anatase TiO₂(001) hydroxylated to 4.7 terminal OH groups/nm², surface Ti atom (bonded to 6 O; 1.4 Å below the adsorbate-free surface's top heavy atom; one of 2 alike) beside intact adsorbed HfF4, coverage 0.78 per nm²
functional: r2SCAN on r2SCAN+rVV10 geometries
remark: the real surface's full reconstruction is left out
ground-state partial charge on Ti from Bader analysis: 2.34 e
Bader charge on Ti in the core-hole state, including the charge of the hole: 2.14 e
spread of initial-state Ti 2p3/2 binding-energy shifts over like sites (maximum minus minimum): 0.18 eV

bare TiN(100), surface Ti atom (bonded to 5 N, and to Co of the adsorbate; level with the adsorbate-free surface's top heavy atom) beside the adsorbed product of the step CCTBA → CO* + C11H10Co2O5* (CCTBA dissociates at its Co-C bond), coverage 0.86 per nm²
functional: r2SCAN on r2SCAN+rVV10 geometries
remark: the product may have lower forms
ground-state partial charge on Ti from Bader analysis: 1.86 e
Bader charge on Ti in the core-hole state, including the charge of the hole: 1.48 e

pair of (001) TiN electrodes separated by amorphous HfO₂ and amorphous SiO₂ (stack enriched in O by 1.7 atoms/nm²), Ti atom (bonded to 5 N at 2.05 to 2.13 Å; 2.2 Å from the defect's centre; 4.2 Å into the electrode from the electrode's outer plane against the amorphous HfO2) at an N vacancy (4.2 Å into the electrode from the electrode's outer plane against the amorphous HfO2) in a stack
functional: r2SCAN
remark: one small model of the interface; the stack has a lower, rebuilt form
Bader partial charge q of titanium (ground state): 1.57 e